Simulation summary

WMoP2Cl2 (space group No. 187)
functional: rVV10
density of states within about 0.2 eV of the Fermi level: 0.815 states/eV per atom

K2ReF4Cl2 (space group No. 123), at 6 GPa
functional: vdW-DF-cx
density of states within about 0.2 eV of the Fermi level: 0.449 states/eV per atom
spin polarisation near the Fermi level: -20.18 %
largest spin moment on one atom: 2.079 μB

SrCuOS (space group Pm)
functional: RPBE
density of states within about 0.2 eV of the Fermi level: 0.378 states/eV per atom

PbHg3SeTe3 (space group P4/mmm), at 6 GPa
functional: PBEsol
density of states within about 0.2 eV of the Fermi level: 0.404 states/eV per atom

MoIr (space group No. 187)
functional: LDA
density of states within about 0.2 eV of the Fermi level: 0.760 states/eV per atom
mean Fermi velocity: 5.904 10⁵ m/s

CoNiAl2 (space group No. 4)
functional: r²SCAN+rVV10
density of states within about 0.2 eV of the Fermi level: 0.736 states/eV per atom

Zr2Ti2VN5 (space group No. 166), +1.6% biaxial strain in the (0001) plane
functional: PBE
density of states within about 0.2 eV of the Fermi level: 0.521 states/eV per atom
energy relative to the unstrained cell: 7.874 meV/atom
mean in-plane stress, positive in tension: 6.922 GPa

B2 ZrRu (space group No. 221)
functional: PBE
density of states within about 0.2 eV of the Fermi level: 0.307 states/eV per atom
mean Fermi velocity: 6.960 10⁵ m/s

HfTaN2 (space group P-6m2)
functional: SCAN
density of states within about 0.2 eV of the Fermi level: 0.313 states/eV per atom
mean Fermi velocity: 5.057 10⁵ m/s

NiHI (space group No. 194), on the lattice of VHI
functional: PBEsol
remark: doubtful
density of states within about 0.2 eV of the Fermi level: 0.785 states/eV per atom

YVS6, sheet, +1.2% biaxial strain in its plane
functional: PBEsol
remark: doubtful: the average over energy may be far from the value at the Fermi level itself, and can even change the other way
density of states within about 0.2 eV of the Fermi level: 0.306 states/eV per atom

TaVC (space group P-3m1)
functional: SCAN
density of states within about 0.2 eV of the Fermi level: 0.342 states/eV per atom

Fe3Co (space group No. 65)
functional: TPSS
density of states within about 0.2 eV of the Fermi level: 0.861 states/eV per atom
mean Fermi velocity: 3.395 10⁵ m/s
spin polarisation near the Fermi level: 4.11 %
largest spin moment on one atom: 2.345 μB

KYCo2O6 (space group No. 123)
functional: vdW-DF
density of states within about 0.2 eV of the Fermi level: 0.649 states/eV per atom
spin polarisation near the Fermi level: -39.17 %
largest spin moment on one atom: 1.295 μB

LaH2 (space group No. 225), on the lattice of LuH2
functional: r2SCAN
density of states within about 0.2 eV of the Fermi level: 0.215 states/eV per atom
mean Fermi velocity: 7.301 10⁵ m/s
elastic constant C11: 165.2 GPa
elastic constant C12: 196.5 GPa
elastic constant C44: 12.45 GPa

W4PI (space group P4mm)
functional: r2SCAN
remark: doubtful
density of states within about 0.2 eV of the Fermi level: 0.580 states/eV per atom

SrPBr (space group No. 107), on the lattice of SrPCl
functional: revPBE+D3(BJ)
density of states within about 0.2 eV of the Fermi level: 0.144 states/eV per atom

MoNb2N3 (space group No. 164)
functional: r2SCAN
density of states within about 0.2 eV of the Fermi level: 0.512 states/eV per atom

TaNbCN (space group No. 123), -1.2% biaxial strain in the (100) plane
functional: r2SCAN
density of states within about 0.2 eV of the Fermi level: 0.387 states/eV per atom
mean Fermi velocity: 8.803 10⁵ m/s
energy relative to the unstrained cell: 6.290 meV/atom
mean in-plane stress, positive in tension: -7.564 GPa

WZrS2Te2 (space group No. 187), on the lattice of WReS2Te2
functional: PBE
density of states within about 0.2 eV of the Fermi level: 0.698 states/eV per atom

ScNbTe4 (space group No. 187)
functional: r²SCAN+SOC
density of states within about 0.2 eV of the Fermi level: 0.900 states/eV per atom

IrRuNiAl3 (space group No. 156)
functional: PBEsol
density of states within about 0.2 eV of the Fermi level: 0.406 states/eV per atom
Drude plasma energy (mean over directions): 4.655 eV
Drude plasma energy (in the basal plane): 4.649 eV
Drude plasma energy (along c): 4.666 eV
resistivity times mean free path, ρλ (mean over directions): 13.27 10⁻¹⁶ Ω m²
resistivity times mean free path, ρλ (in the basal plane): 12.97 10⁻¹⁶ Ω m²

MoVS2Se2 (space group No. 187), -0.75% biaxial strain in the (0001) plane
functional: PBE+D3(BJ)
density of states within about 0.2 eV of the Fermi level: 0.437 states/eV per atom
spin polarisation near the Fermi level: -39.83 %
largest spin moment on one atom: 0.624 μB
energy relative to the unstrained cell: 1.608 meV/atom
mean in-plane stress, positive in tension: -1.724 GPa

La2BiAlO6 (space group No. 123)
functional: PBE
density of states within about 0.2 eV of the Fermi level: 0.361 states/eV per atom